Within rev-vdW-DF2//r2SCAN+rVV10, the reaction AlMe2(OiPr) → AlMe(OiPr)* + Me* (dissociative adsorption) on bare Si(100)-p(2×2), buckled-dimer reconstruction (1.18 nm² supercell) (remark: not checked against measurements) is found to have an adsorption energy prior to reaction, negative for binding of -2.59 eV, a reaction energy relative to the separated reactants of -3.13 eV and an E(product, best site found) − E(separated reactants) of -3.20 eV.

The etch step (*O)2Si(OH)2 + HCOOH(g) → (*O)Si(OCHO)(OH)2 + *OH (HCOOH breaking the Si-O back bond; once the site has reacted with 1 H2O) on α-cristobalite SiO2(101) with 4.9 single silanols per nm² (1.63 nm² cell) was studied in rev-vdW-DF2//r2SCAN+rVV10 (remark: not checked against measurements), where its pre-reaction adsorption energy (negative = favorable) equals -0.83 eV, its reaction energy from separated reactants to product equals 0.05 eV and its E(product) − E(separated reactants) at the best site found equals -0.24 eV.

The reaction Si2H6(g) → Si2H5* + H* (dissociative adsorption; Si2H5 goes to the Ge atom and H to the Si atom) at two neighbouring rebonded atoms at a step's foot (bare Si and bare Ge) on otherwise hydrogen-covered silicon (001)-(2×1) surface with SB steps in the rebonded configuration (4.73 nm² supercell) was studied in rev-vdW-DF2//r2SCAN+rVV10 (remark: not checked against measurements), where its adsorption energy prior to reaction, negative for binding equals -0.71 eV and its reaction energy relative to the separated reactants equals -2.37 eV.